DFT results

formula	space group	system	method	volume [Å³ per atom]
Ga2MgGeN4	#121	uniaxially strained by -1.5% along [001]	r²SCAN	11.5
IrB	#63	-	r²SCAN+rVV10+SOC	10.3
Zn3Hg2Cd3S8	#156	(0001) plane strained biaxially by -2%	GGA-PBEsol	22.2
PtIrMoW	#47	-	TM	14.9